tetragonal HoRh2Si2 [I4/mmm, no. 139], (103) face, outermost layer Rh, subsurface Si by r2SCAN → mean in-plane tensile surface stress 0.2 N/m
tetragonal TiRhPtIn [I-4m2, no. 119], (001) face, outermost layer a half layer of RhPt, subsurface TiIn by r2SCAN → mean in-plane tensile surface stress 0.9 N/m
monoclinic EuGa [C2/m, no. 12], (001) face, outermost layer Eu, subsurface Eu and 2 Ga by r2SCAN → mean in-plane tensile surface stress 0.5 N/m
C15 LaNi2 [Fd-3m, no. 227], (100) face, outermost layer a half layer of La, subsurface 2 Ni by r2SCAN → mean in-plane tensile surface stress 1.8 N/m
paramontroseite VO2 [Pnma], (101) surface, ending in O over VO by r2SCAN → mean in-plane tensile surface stress -1.9 N/m
monoclinic La6P5 [C2/m, no. 12], (131) face, outermost layer La6P5, subsurface La6P5 by r²SCAN+rVV10 → mean in-plane tensile surface stress 1.0 N/m
ScPt2Si [Cmcm], (001) surface, ending in half a plane of ScSi over Pt by r2SCAN → mean in-plane tensile surface stress 1.3 N/m
monoclinic lanthanum pentaphosphide (LaP5) [P21/m, no. 11], (010) face, outermost layer 2 P, subsurface P by r2SCAN → mean in-plane tensile surface stress 0.3 N/m
half-Heusler YAuSn, (100) face, outermost layer a half layer of Au, subsurface YSn by r2SCAN → mean in-plane tensile surface stress 0.2 N/m
hexagonal MnPdSi [P-62m, no. 189], (20-21) face, outermost layer a half layer of Pd, subsurface MnSi, pattern: 2 of 2 that end so by r2SCAN → mean in-plane tensile surface stress 1.5 N/m
PdAuZn2 [P4/mmm], (100) surface, ending in half a plane of Zn over PdAu by r2SCAN → mean in-plane tensile surface stress 1.3 N/m
orthorhombic dichromium carbide (Cr2C) [Pbcn, no. 60], (010) face, outermost layer C, subsurface 2 Cr by r2SCAN → mean in-plane tensile surface stress 0.2 N/m
LaRh2Ge2 [I4/mmm], (101) surface, ending in half a plane of La over Rh by r2SCAN → mean in-plane tensile surface stress 0.4 N/m
Ti6Bi2As [P-62m], (10-10) surface, ending in Ti over Bi by r2SCAN → mean in-plane tensile surface stress 1.5 N/m
monoclinic MgTi5O10 [P21/m, no. 11], (101) face, outermost layer 4 O, subsurface MgTiO2 by r2SCAN → mean in-plane tensile surface stress 1.4 N/m
monoclinic BaWS4 [P21/c, no. 14], (010) face, outermost layer S, subsurface S and S by r²SCAN+rVV10 → mean in-plane tensile surface stress 0.6 N/m